Simulation summary

According to HSE06, a neutral carbon-on-silicon antisite (site 4 of 4) in TaSi2C3 (Cm, monoclinic) (36-atom supercell, referenced to the pure elements) (remark: doubtful: it includes the strain energy of another functional's geometry) has a formation enthalpy of 3.5 eV. According to SevenNet-l3i5 (machine-learned potential), a neutral Ni-on-Co antisite (11-fold site) in Fe2Co2PtNi (P3m1) (36-atom cell, from the pure elements) has a formation enthalpy of -0.1 eV. At the LDA level, a neutral tellurium-site vacancy (site 2 of 2) in Zn5S2SeTe2 (R3m, rhombohedral) (40-atom supercell, referenced to the pure elements) shows a formation enthalpy of 2.9 eV. According to PBEsol, a neutral oxygen-site vacancy (next to 1 Pb and 1 Ti) in Ba3Ti2PbO9 (P-3m1, trigonal) (30-atom supercell, referenced to the pure elements) has a formation enthalpy of 1.8 eV. At the HSE06 level, a neutral strontium-site vacancy (6-fold site) in Sr8In2P (P-1, triclinic) (33-atom supercell, referenced to the pure elements) (remark: doubtful: it includes the strain energy of another functional's geometry) shows a formation enthalpy of 1.6 eV. At the PET-OMAD-S (machine-learned potential) level, a neutral rhodium-site vacancy in RhAl3 (P42/mnm, tetragonal) (Rh-rich limit, 32-atom supercell) shows a formation enthalpy of 2.7 eV. At the PET-OMat-S (machine-learned potential) level, a neutral Ti vacancy in Zr2TiAu (P4/mmm) (32-atom cell, from the pure elements) shows a formation enthalpy of 2.4 eV. At the PBEsol level, a neutral Ta-on-Se antisite in Ta3In2Se6 (C2) (33-atom cell, from the pure elements) shows a formation enthalpy of 4.3 eV. At the r2SCAN level, a neutral palladium-on-zirconium antisite in ZrPd3 (Pm-3m, cubic) (Pd-rich limit, 32-atom supercell) shows a formation enthalpy of -1.3 eV. At the r2SCAN+rVV10 level, a neutral Ni-on-W antisite in WMoRuNi (Pmmm) (32-atom cell, from the pure elements) shows a formation enthalpy of 0.5 eV. At the HSE06 level, a neutral oxygen-site vacancy (5-fold site) in BaO2F (R3m, rhombohedral) (32-atom supercell, referenced to the pure elements) (remark: doubtful: it includes the strain energy of another functional's geometry) shows a formation enthalpy of -0.3 eV. According to PET-OMAD-S (machine-learned potential), a neutral germanium self-interstitial in Ge3Si2 (I41/amd, tetragonal) (Ge-rich limit, 30-atom supercell) has a formation enthalpy of 3.1 eV. According to r2SCAN, a neutral O vacancy (4-fold site) in Ac2O3 (P-3m1) (30-atom cell, Ac-rich) has a formation enthalpy of 0.9 eV. According to r2SCAN, a neutral Sn vacancy in Mg2ScSn (P4/mmm) (32-atom cell, from the pure elements) has a formation enthalpy of 3.2 eV. According to PBEsol, a neutral O vacancy in MnGa2O4 (I-4) (35-atom cell, from the pure elements) has a formation enthalpy of 3.9 eV. At the r2SCAN level, a neutral Hf vacancy in Sr4HfO6 (R-3c) (44-atom cell, from the pure elements) shows a formation enthalpy of 15.0 eV. At the optPBE-vdW level, a neutral Rh vacancy in Ti5Rh3 (P63/mcm) (32-atom cell, Ti-rich) shows a formation enthalpy of 1.6 eV. According to SOGGA, a neutral selenium-site vacancy in Zr5Pb3Se (P63/mcm, hexagonal) (36-atom supercell, referenced to the pure elements) (remark: doubtful: it includes the strain energy of another functional's geometry) has a formation enthalpy of 2.4 eV. At the PET-MAD-S 1.6 (machine-learned potential) level, a neutral silicon-site vacancy (site 4 of 4) in GeSi7 (P2/c, monoclinic) (Si-rich limit, 32-atom supercell) shows a formation enthalpy of 4.0 eV. At the HSE06 level, a neutral S vacancy (site 4 of 5) in Zn6S5Se (Pm) (24-atom cell, from the pure elements) shows a formation enthalpy of 4.1 eV. At the PET-OMAD-S (machine-learned potential) level, a neutral interstitial hydrogen atom in HfPt6Cu (P4/mmm, tetragonal) (32-atom supercell, referenced to the pure elements) shows a formation enthalpy of 0.2 eV. At the r2SCAN level, a neutral copper-site vacancy in YCuSi (Pmmm, orthorhombic) (24-atom supercell, referenced to the pure elements) (remark: doubtful: it includes the strain energy of another functional's geometry) shows a formation enthalpy of 1.4 eV. At the PET-MAD-S 1.6 (machine-learned potential) level, a neutral molybdenum-site vacancy in NbMoO4 (I-4m2, tetragonal) (30-atom supercell, referenced to the pure elements) shows a formation enthalpy of 1.1 eV. At the LDA level, a neutral interstitial hydrogen atom in Ba2AuP (R-3m, rhombohedral) (28-atom supercell, referenced to the pure elements) (remark: doubtful: it includes the strain energy of another functional's geometry) shows a formation enthalpy of -0.5 eV.